Computed values

* Ba₂SrSn₃O₉ (space group #123): rigid-ion Morse (force field) wavenumber of the lowest-lying optical phonon at the Brillouin zone centre (negative if imaginary) 81.60 cm-1
* NiCuAl₂ (space group #123), +3% uniaxial strain along [001], other dimensions held: PET-OMat-S (machine-learned potential) wavenumber of the lowest-lying optical phonon at the Brillouin zone centre (negative if imaginary) 133.3 cm-1